formula & space group & system & method & ionization energy [eV] \\
\hline
Ag2In2SeS3 & C2 & (001) surface, ending in Ag over Se, from the bulk band edges & HSE06 hybrid DFT & 6.0 \\
SrAl2O4 (strontium monoaluminate) & C2 & (100) face, outermost layer Sr, subsurface 2 O, from the bulk band edges & HSE06 hybrid DFT & 6.4 \\
alpha′H-calcium orthosilicate & Pnma & (010) face, outermost layer a half layer of Ca, subsurface O, from the bulk band edges & HSE06 hybrid DFT & 6.0 \\
weberite-type TaLa3O7 & - & (110) face, outermost layer a half layer of O, subsurface 2 O and O, from the bulk band edges & HSE06 hybrid DFT & 7.2 \\
scheelite-type silver pertechnetate & - & (213) face, outermost layer O, subsurface O, AgO2 and Tc, from the bulk band edges & HSE06 hybrid DFT & 8.1 \\
InZnF3 & Cmcm & (021) face, outermost layer F, subsurface Zn, from the bulk band edges & r²SCAN+rVV10 & 5.6 \\
Mo2InBi3O12 & C2/c & (100) face, outermost layer O, subsurface O and Mo, from the bulk band edges & r2SCAN meta-GGA & 7.2 \\
AgPtGaO4 & Imma & (101) surface, ending in Ga over Ag, from the bulk band edges & r2SCAN meta-GGA & 5.5 \\
B-gadolinium sesquioxide & - & (100) face, outermost layer O, subsurface Gd, from the bulk band edges & r2SCAN meta-GGA & 5.3 \\
Sc4O4S3 & Amm2 & (100) face, outermost layer a half layer of ScOS, subsurface ScO, from the bulk band edges & HSE06 hybrid DFT & 5.6 \\
CrAlMnO4 spinel & Imma & (001) face, outermost layer a half layer of Mn, subsurface 2 O and 2 Al, from the bulk band edges & r²SCAN+U & 5.3 \\
vysotskite (palladium monosulfide) & P42/m & (100) face, outermost layer 2 S, subsurface 3 Pd, from the bulk band edges & HSE06 hybrid DFT & 5.6 \\